crystal & symmetry & system & theory & result \\
\hline
lead(II) oxide & Fm3̄m & - & r2SCAN & longitudinal speed of sound in a polycrystal 3.842 km/s; transverse speed of sound in a polycrystal 1.973 km/s; elastic Debye temperature 252.1 K \\
W₄S₃Se₅ & Pm & ε_biax = +0.8% in the (001) plane & HSE06@PBE & computed band gap 1.3 eV \\